DFT results

Crystal  Symmetry  Method  Result
orthorhombic Cu1 La2 S5 Ti1  #36  r²SCAN  Vzz(Cu) 4.84 ×10²¹ V/m²; Cu quadrupolar asymmetry parameter ηQ 0.25; size of the Cu NMR quadrupolar coupling CQ 25.8 MHz; maximum copper nuclear quadrupole resonance (NQR) frequency 13.0 MHz; Vzz(Ti) 1.70 ×10²¹ V/m²; Ti quadrupolar asymmetry parameter ηQ 0.10
trigonal Ga2 La1 Ni2 Y1  #164  r²SCAN  unscreened plasma frequency 4.14 eV; vF,rms 3.65 ×10⁵ m/s; ρ0λ product 11.4 ×10⁻¹⁶ Ω m²; lowest plasma frequency ωp 3.26 eV; largest principal value of ωp 4.52 eV; resistivity–mean free path product along the best axis 10.3 ×10⁻¹⁶ Ω m²
monoclinic C8H12N2S4  #14  r²SCAN+rVV10  calculated smallest valence-to-conduction band separation at the same k-point 3.93 eV
Ba2AgAl4Si3  P-4m2  r²SCAN  reflectivity at 450 nm 54 %; reflectivity at 550 nm 55 %; reflectivity at 633 nm 53 %; reflectivity at 650 nm 54 %
Mo3Te2S4  P3m1  r²SCAN+rVV10  Mo 4d contribution to N(EF) in states per eV per Mo atom 0.12; Te 5s contribution to N(EF) in states per eV per Te atom 0.00; Te 5p contribution to N(EF) in states per eV per Te atom 0.18; S 3p contribution to N(EF) in states per eV per S atom 0.010
cubic Ba2 In1 O6 Te1  #225  r²SCAN  average volume per atom 14.9 A^3/atom
monoclinic Ag2 Cu1 La1  #15  r²SCAN  ε2 at 3 eV excluding the intraband (Drude) term 10; ε2 at 5 eV excluding the intraband (Drude) term 6.1
tetragonal Cr2 La2 O7 Sr1  #139  r²SCAN+U  minimum chromium–oxygen bond distance d_min 1.93 Å; minimum lanthanum–oxygen bond distance d_min 2.39 Å; minimum strontium–oxygen bond distance d_min 2.75 Å
tetragonal Nb2 Pt1 Rh1  #139  r²SCAN  worst-axis ρ0λ 6.89 ×10⁻¹⁶ Ω m²
orthorhombic La2 Pt1 Zn3  #25  r²SCAN  reflectivity at 450 nm 49 %; reflectivity at 550 nm 56 %; reflectivity at 633 nm 67 %; reflectivity at 650 nm 68 %
rhombohedral Hf1 Nb2 Ta2  #166  r²SCAN  Vzz(Hf) -7.34 ×10²¹ V/m²; Hf quadrupolar asymmetry parameter ηQ 0.00; size of the Hf NMR quadrupolar coupling CQ 598 MHz; maximum hafnium nuclear quadrupole resonance (NQR) frequency 128 MHz; Vzz(Ta) 6.08 ×10²¹ V/m²; Ta quadrupolar asymmetry parameter ηQ 0.00
trigonal Au2 Ba1 P2 Sr1  #164  r²SCAN  Vzz(Ba) -5.53 ×10²¹ V/m²; Ba quadrupolar asymmetry parameter ηQ 0.00; size of the Ba NMR quadrupolar coupling CQ 31.6 MHz; maximum barium nuclear quadrupole resonance (NQR) frequency 15.8 MHz; Vzz(Sr) -1.07 ×10²¹ V/m²; Sr quadrupolar asymmetry parameter ηQ 0.00
monoclinic Mn1 Na2 Se4 V1  #10  r²SCAN  unscreened plasma frequency 1.27 eV; vF,rms 2.01 ×10⁵ m/s; ρ0λ product 67.2 ×10⁻¹⁶ Ω m²; lowest plasma frequency ωp 0.78 eV; largest principal value of ωp 1.59 eV; resistivity–mean free path product along the best axis 45.1 ×10⁻¹⁶ Ω m²
rhombohedral Ag1 Ba6 Pd1 Pt2  #146  r²SCAN  Ba 5d contribution to N(EF) in states per eV per Ba atom 0.66; Pd 4d contribution to N(EF) in states per eV per Pd atom 0.059; Pt 5d contribution to N(EF) in states per eV per Pt atom 0.066; Ag 4d contribution to N(EF) in states per eV per Ag atom 0.016
tetragonal Mg1 Ru1 Sn1  #107  r²SCAN  average Bader volume of Mg 5.5 Å3; average Bader volume of Ru 23.8 Å3; average Bader volume of Sn 22.1 Å3
orthorhombic Cs1 Cu1 K2 S2  #58  r²SCAN+rVV10  occupation n_3p per S atom 5.3; occupied S 3p band centre relative to the VBM -1.65 eV
tetragonal Al2 C1 O1  #115  r²SCAN  energy separation ΔE to the next valence band 1.14 eV
Zr2FePd9  P4/mmm  r²SCAN  average volume per atom 15.5 A^3/atom
monoclinic ordered Hg0.5Cd0.5O  #12  HSE  calculated smallest valence-to-conduction band separation at the same k-point 1.95 eV; bandgap calculated with spin–orbit coupling (SOC) 1.97 eV; calculated direct band gap with SOC 2.00 eV
Ta2MoCr  P4/mmm  r²SCAN  worst-axis ρ0λ 14.0 ×10⁻¹⁶ Ω m²
tetragonal Cr1 Mo6 W1  #123  r²SCAN  L* value 82; CIE a* -2; yellowness (b*) 1; chroma C* 2
triclinic Co1 In1 Y3  #2  r²SCAN  stiffness coefficient c44 31.6 GPa; stiffness coefficient c55 21.9 GPa; stiffness coefficient c66 25.0 GPa; stiffness coefficient c14 -4.6 GPa; stiffness coefficient c15 0.2 GPa; stiffness coefficient c16 1.9 GPa
tetragonal ordered Ta0.5Nb0.5Al  #123  r²SCAN  size of the Nb NMR quadrupolar coupling CQ 45.4 MHz; maximum niobium nuclear quadrupole resonance (NQR) frequency 7.56 MHz; Vzz(Al) -2.56 ×10²¹ V/m²; Al quadrupolar asymmetry parameter ηQ 0.04; size of the Al NMR quadrupolar coupling CQ 9.08 MHz; maximum aluminum nuclear quadrupole resonance (NQR) frequency 2.72 MHz
orthorhombic Ni1 P2 Rb2  #63  HSE  calculated band gap 1.86 eV